With HSE06 on r2SCAN geometries, we obtain for a Zn atom (bonded to 4 O; to 5 O without the defect; 2.57 Å from the defect) at interstitial H (charge -1; as a hydroxyl; nearest metals Ga at 2.3 Å, Zn at 2.5 Å, Zn at 2.6 Å, In at 3.0 Å and Zn at 3.1 Å) in amorphous InGaZnO4 (cooled at 3 K/ps) (remark: such values missed their lab check; a learned potential made the glass; it may ionize in a larger cell; metals trap two of the electrons, and in HSE06 such forms are almost never as stable as charge +1) a zinc-67 quadrupolar coupling C_Q of 20.4 MHz.